## Mo4WAl [C2/m, No. 12]
optB88-vdW results
remark: doubtful: it includes the strain energy of another functional's geometry
energy relative to the composition-weighted average of Mo5Al and W5Al in their C2/m forms: -22.17 meV per atom